Calculated properties

Compound; Space group; Case; Functional; Remark; ⁷³Ge Fermi contact hyperfine interaction [MHz]; ⁷³Ge dipolar hyperfine constant T (A∥ = a_iso + 2T) [MHz]
diamond-cubic Ge; Fd-3m; S(Ge)–Al(Ge), at the measured lattice, charge 0, spin 1/2, about C3v symmetry, nucleus: Ge with 3 Ge at 2.45 to 2.46 Å and 1 S at 2.51 Å, with the most spin, mean of 3 alike; HSE06 hybrid DFT; "the cell is far too small for this state; sensitive to the k-mesh; the isotropic part lacks core polarization"; -50.6; -6.01
rutile GeO2; -; Vac(O)–F(O), charge 0, spin 1/2, about C2v symmetry, nucleus: Ge with 4 O at 1.87 to 1.99 Å, with the most spin, mean of 2 alike; PBEsol on HSE06 geometries; the isotropic part lacks core polarization; -725; -3.54